Relaxed structures from a DFT study of these cases:
- bulk polar (Pca21) Hf0.5Zr0.5O2; ordered alloy, stress-free
- bulk fcc Ir; stress-free
- a shorted capacitor of polar (Pca21) Hf0.5Zr0.5O2 (111) between Ir(111) electrodes; 6 cation planes thick, ordered alloy, fcc Ir strained to fit the film, abrupt single-domain model

They can include metastable forms, forms that only their symmetry keeps from distorting, and reference structures, such as a clean host or a free molecule. Many lattices were held, and may come from another functional. Learned potentials proposed many of the starting structures, and made any amorphous part.

A periodic stack of film and electrode (2 F, 12 Hf, 35 Ir, 48 O and 12 Zr atoms), relaxed in r2SCAN+rVV10 with its third lattice vector free:
109
Lattice="-3.4862 6.227 0 -7.2698 0 0 -0.9188 -3.1664 29.47" pbc="T T T"
Hf -9.011 3.19 0.171
O -3.487 1.957 0.492
O -9.121 5.274 0.908
O -7.028 3.011 0.957
O -0.719 0.371 1.631
O -4.635 3.714 1.884
O -3.393 -0.069 2.039
O -9.188 3.156 2.283
O -5.529 1.124 2.712
Hf -3.597 1.977 2.732
Zr -7.332 2.05 2.859
Zr -8.723 5.216 2.98
Hf -5.217 5.299 3.055
O -6.97 4.061 3.485
O -1.815 1.142 3.77
O -3.284 5.083 3.844
O -4.168 2.498 4.597
O -4.623 -0.412 4.916
O -6.882 2.059 5.028
O -5.399 5.278 5.192
O -9.015 3.256 5.607
Hf -7.066 4.092 5.71
Zr -3.564 4.159 5.812
Zr -1.454 1.121 5.891
Hf -5.214 1.205 6.005
O -6.98 -0.052 6.416
O -5.291 3.274 6.741
O -3.264 1.007 6.799
O -7.671 4.622 7.558
O -8.099 1.72 7.839
O -3.093 4.163 7.96
O -5.393 1.17 8.132
O -1.732 -0.854 8.511
Hf -7.075 -0.022 8.615
Zr -3.544 0.051 8.75
Zr -4.92 3.224 8.871
Hf -8.713 3.316 8.957
O -3.167 2.07 9.392
O -5.319 -0.835 9.685
O -6.762 3.19 9.742
O -7.708 0.553 10.467
O -3.039 0.008 10.837
O -4.24 3.919 10.756
O -8.873 3.28 11.116
O -5.215 1.387 11.201
Hf -3.299 2.047 11.626
Zr -7.034 2.156 11.618
Zr -4.931 -0.835 11.746
Hf -1.361 -0.774 11.89
O -6.57 4.209 12.359
O -6.718 -0.657 12.707
O -8.775 1.319 12.726
O -4.008 0.334 13.197
O -3.912 2.974 13.368
O -6.477 2.07 13.702
F -8.621 4.027 13.8
O -1.475 -0.836 14.212
Hf -6.544 4.061 14.418
Zr -8.184 1.185 14.742
Hf -4.704 1.332 14.728
Zr -10.499 4.292 14.817
O -6.357 0.169 15.387
F -3.892 -0.638 15.522
O -2.823 1.867 15.455
O -5.02 3.298 15.589
O -7.669 2.884 15.726
Ir -5.827 0.714 17.6
Ir -3.111 1.678 17.602
Ir -6.397 -1.897 17.68
Ir -3.758 -0.988 17.727
Ir -8.399 -0.125 17.696
Ir -7.814 2.576 17.704
Ir -5.176 3.449 17.666
Ir -2.198 -1.3 19.849
Ir -4.233 0.496 19.824
Ir -8.879 1.382 19.844
Ir -6.257 2.249 19.817
Ir -3.655 3.136 19.846
Ir -6.85 -0.413 19.889
Ir -8.294 4.044 19.86
Ir -7.922 -1.59 22.064
Ir -5.297 -0.688 22.064
Ir -2.691 0.195 22.092
Ir -7.33 1.089 22.077
Ir -4.714 1.97 22.057
Ir -9.365 2.86 22.063
Ir -6.74 3.753 22.062
Ir -6.349 -1.858 24.221
Ir -3.738 -0.97 24.324
Ir -8.413 -0.102 24.297
Ir -5.765 0.811 24.292
Ir -3.166 1.684 24.295
Ir -7.808 2.575 24.293
Ir -5.213 3.462 24.29
Ir -4.829 -2.156 26.442
Ir -6.812 -0.387 26.419
Ir -8.882 1.397 26.425
Ir -10.895 3.206 26.4
Ir -2.172 -1.305 26.503
Ir -4.249 0.519 26.531
Ir -6.296 2.274 26.539
O -8.869 1.291 28.398
O -2.035 -1.56 28.545
O -4.286 0.934 28.636
O -6.461 2.134 28.902
O -6.605 -2.055 28.957
Hf -4.509 2.974 29.253
Zr -6.159 -0.051 29.393
Zr -8.356 3.007 29.419

A periodic stack of film and electrode (2 F, 12 Hf, 35 Ir, 48 O and 12 Zr atoms), relaxed in r2SCAN+rVV10 with its third lattice vector free:
109
Lattice="-3.4862 6.227 0 -7.2698 0 0 -3.1381 -1.0597 29.853" pbc="T T T"
Hf -8.974 3.109 0.065
O -3.448 1.924 0.553
O -8.955 5.266 0.799
O -7.019 2.996 0.869
O -0.58 0.358 1.64
O -4.617 3.658 2.015
O -3.328 -0.012 2.177
O -9.141 3.162 2.206
O -5.477 1.129 2.718
Hf -3.519 1.999 2.777
Zr -7.255 2.092 2.822
Zr -8.675 5.236 2.924
Hf -5.15 5.319 3.052
O -6.954 4.077 3.477
O -1.679 1.193 3.778
O -10.475 5.06 3.857
O -4.07 2.47 4.658
O -8.092 5.802 4.936
O -6.805 2.098 5.046
O -5.346 5.297 5.167
O -8.955 3.26 5.679
Hf -7.014 4.117 5.696
Zr -3.492 4.19 5.81
Zr -1.393 1.144 5.889
Hf -5.154 1.212 6.002
O -6.949 -0.024 6.432
O -5.216 3.315 6.741
O -3.202 0.965 6.816
O -7.572 4.604 7.592
O -8.07 1.714 7.883
O -10.299 4.21 7.988
O -5.345 1.191 8.132
O -5.171 5.393 8.592
Hf -7.017 0.009 8.65
Zr -3.496 0.076 8.757
Zr -4.887 3.27 8.841
Hf -8.637 3.343 8.945
O -3.156 2.093 9.38
O -8.717 5.43 9.699
O -6.69 3.105 9.779
O -7.599 0.514 10.539
O -4.253 3.88 10.782
O -3.028 0.07 10.933
O -8.818 3.318 11.091
O -5.173 1.274 11.559
Hf -3.229 2.128 11.564
Zr -7.006 2.178 11.698
Zr -8.355 5.369 11.796
Hf -4.835 5.448 11.936
O -6.588 4.198 12.369
O -8.767 1.322 12.664
O -10.154 5.319 12.754
O -3.913 2.795 13.336
O -4.142 -0.218 13.726
O -6.594 2.175 13.851
O -5.004 5.476 14.119
O -8.616 3.514 14.389
Hf -6.728 4.256 14.532
Hf -4.872 1.358 14.703
Zr -10.485 4.254 14.7
Zr -8.32 1.267 14.765
O -6.466 0.119 15.303
O -2.969 1.673 15.417
O -5.049 3.361 15.462
Ir -5.87 0.524 17.36
Ir -7.299 4.984 17.412
Ir -8.455 -0.329 17.509
Ir -3.168 1.454 17.457
Ir -7.87 2.36 17.461
Ir -5.251 3.254 17.48
Ir -9.888 4.136 17.521
Ir -4.301 0.272 19.595
Ir -6.312 2.034 19.614
Ir -10.978 2.932 19.634
Ir -6.901 -0.615 19.696
Ir -8.929 1.162 19.661
Ir -8.352 3.84 19.691
Ir -5.755 4.705 19.66
Ir -4.761 1.766 21.847
Ir -2.735 -0.006 21.856
Ir -7.381 0.872 21.897
Ir -9.415 2.642 21.87
Ir -6.794 3.551 21.878
Ir -11.456 4.422 21.856
Ir -8.83 5.332 21.902
Ir -7.878 2.373 24.046
Ir -8.463 -0.291 24.09
Ir -5.823 0.588 24.112
Ir -10.499 1.47 24.097
Ir -5.245 3.256 24.061
Ir -9.909 4.163 24.098
Ir -7.315 5.035 24.133
Ir -6.896 -0.567 26.208
Ir -8.949 1.199 26.235
Ir -6.281 2.123 26.218
Ir -11.025 2.982 26.235
Ir -13.016 4.775 26.238
Ir -8.321 3.819 26.305
Ir -4.277 0.303 26.414
O -8.709 2.394 27.826
O -6.832 -0.366 28.09
F -11.065 3.28 28.553
O -4.228 0.44 28.712
O -6.447 3.074 29.114
F -8.901 0.103 29.4
Hf -6.782 5.049 29.605
Zr -8.262 2.12 29.829
O -8.638 4.171 29.774
Zr -10.408 5.09 29.834
